Calculated properties

formula; symmetry; system; functional; remark; result
Mo(110) (clean surface); -; ordered monolayer of the carboxylic acid C7H6O2 (R-COOH → RCOO* + ½ H2, R = phenyl), grafting density 3.58 molecules/nm², 1 per simulation cell; BEEF-vdW on rev-vdW-DF2 geometries; "this kind of calculation missed its lab check; such changes were mostly too negative; a carboxylate has bent over, and binds through its carbon too"; change in work function on coating -0.64 eV
bare (111) face of platinum; -; "reaction HfCl4 → HfCl3* + Cl* at a full inhibitor layer of acetic acid (bound by AcOH → C2H3O2* + ½ H2; 7.2 per nm²), less one molecule per cell,, surface cell area 1.67 nm²"; rev-vdW-DF2//r2SCAN+rVV10; "not checked against measurements; includes a rearrangement of the surface; the inhibitors move aside, over an unknown barrier"; reaction energy (from the separated reactants to the adsorbed products) -1.27 eV
bare (110) face of tungsten; -; "tetrakis(dimethylamido)hafnium adsorbed on a full inhibitor layer of 2,2,6,6-tetramethyl-3,5-heptanedione (enol) (bound by Hthd → C11H19O2* + ½ H2; 1.3 per nm²), surface cell area 1.48 nm²"; r2SCAN+rVV10; -; "shortest distance from the molecule's Hf to an inhibitor's H 2.81 Å; height of the precursor's Hf above the undisturbed layer's top heavy atom 1.7 Å; net Bader charge of the adsorbed molecule -0.01 e"
unsupported orthorhombic TiO2(110) film (α-PbO2 type, Pbcn, 3 cation layers); -; indexing cell: 4.5 × 5.5 × 4.9 Å, adsorbates: none; LDA on r2SCAN+rVV10 geometries; "not checked against measurements; these methods wrongly put other TiO2 phases below rutile"; "energy relative to the bulk rutile (P42/mnm) phase 386.6 meV per cation; energy of the crystal that it was cut from relative to the bulk rutile (P42/mnm) phase -28.2 meV per cation"
InEt3 adsorbed on amorphous InGaZnO4 with 6.9 OH per nm²; -; coverage 0.86 per nm², intact; r2SCAN+rVV10; "not checked against measurements; one small patch, and a learned potential made the glass; the surface is metastable, as it has a lower form"; adsorption energy (negative if bound) -1.56 eV
wurtzite GaN; P63mc; S on N's site, charge +1, no free-carrier scattering, 1e20 defects/cm³, averaged over directions; PBEsol (partly with r2SCAN force constants) + T-matrix and Boltzmann transport; "the same calculation in r2SCAN missed its lab check on dopants that give free carriers; the defect's scattering is probably a little low"; "lattice thermal conductivity at 200 K 234 W/(m K); lattice thermal conductivity at 400 K 113 W/(m K); lattice thermal conductivity at 600 K 75.8 W/(m K)"
dimer-reconstructed Si(100)-(2×1) surface with each dimer atom capped by one F; -; "etch step (*Ge)2SiF2 + HF(g) → (*Ge)SiF3 + *GeH (HF breaking the Si-Ge back bond; once the site has reacted with 1 F2; Ge in place of three of the site's Si neighbours), 1.18 nm² supercell"; RPBE//r2SCAN+rVV10; r2SCAN+rVV10 missed its lab check on barriers; "activation barrier (from the adsorbed state) 1.22 eV; transition-state energy (relative to the separated reactants) 1.30 eV; reverse barrier 1.87 eV; overall barrier (largest rise from any state to a later one) 1.30 eV"
amorphous oxide with a metal composition of In:Ga:Zn = 1:3:2; -; "O atom (bonded to 2 In and 2 Ga; 3.72 Å from the defect) at an O vacancy holding one H (charge +1; as H on metal; the missing O was bonded to 1 In, 1 Ga and 1 Zn; nearest metals Zn at 1.7 Å, Ga at 2.0 Å, In at 2.6 Å, Ga at 3.1 Å and Ga at 3.2 Å)"; HSE06 on r2SCAN geometries; "such values missed their lab check; a learned potential made the glass"; quadrupole coupling C_Q of ¹⁷O 3.98 MHz
amorphous oxide with a metal composition of In:Ga:Zn = 1:2:1; -; "O atom (bonded to 1 In, 1 Ga and 1 Zn; 2.80 Å from the defect) at an O vacancy holding one H (charge +1; as H on metal; the missing O was bonded to 1 In, 2 Ga and 1 Zn; nearest metals Ga at 1.8 Å, Ga at 2.1 Å, In at 2.2 Å, Zn at 2.4 Å and Zn at 3.6 Å)"; LAK on r2SCAN geometries; "such values missed their lab check; a learned potential made the glass"; quadrupole coupling C_Q of ¹⁷O 4.65 MHz
antipolar Pbca Hf0.5Zr0.5O2 (001) slab in vacuum (8 cation layers); -; Miller indices referred to a 10.0 × 5.2 × 5.1 Å cell, alternating Hf and Zr planes, clean surface; r2SCAN+rVV10; not checked against measurements; "effective coordination number in cation layer 1 (counted from the surface, mean of both faces) 5.0; effective coordination number in cation layer 2 (counted from the surface, mean of both faces) 6.7; effective coordination number in cation layer 3 (counted from the surface, mean of both faces) 6.8; effective coordination number in cation layer 4 (counted from the surface, mean of both faces) 6.9"
the reaction Mo(NH2)Cl* → Mo(HCl)(NH)* on Mo/N-terminated β-Mo2N(001); -; -; harmonic transition-state theory on r2SCAN+rVV10//rev-vdW-DF2; the same calculation in rev-vdW-DF2 missed its lab check on barriers; log10 of the backward rate constant in s⁻¹ (300 °C) 12.7
hydroxylated α-cristobalite SiO2(101) with 4.9 single silanols per nm²; -; "etch step (*O)2SiF2 + HCl(g) + H2O(g) → (*O)SiClF2 + *OH + H2O(g) (HCl breaking the Si-O back bond, with H2O as the proton's relay; once the site has reacted with 1 HF), 1.63 nm² supercell"; ωB97M-V//r2SCAN+rVV10; "r2SCAN+rVV10 missed its lab check on barriers; a higher saddle may lie on the way; the saddle covers only a later part of the step; the saddle covers only part of the step"; "activation barrier (from the start of the path) 0.96 eV; transition-state energy (relative to the separated reactants) 0.19 eV; reverse barrier (from the adsorbed products) 0.47 eV"